Computed values

Formula; System; Method; Remark; Change in area per atom [%]
H2FeO2; Co substituting for Fe in a sheet, 1 in 7; r2SCAN; doubtful: the reference from which the result counts may be unsound; -2.515